Calculated properties

With r²SCAN, we obtain for KLi2P (potassium lithium phosphide) [#59] a volume of 21.7 Å³ per atom.
With r2SCAN+rVV10, we obtain for BiSb2I2 [#12] a net moment of 0.00 μB per atom.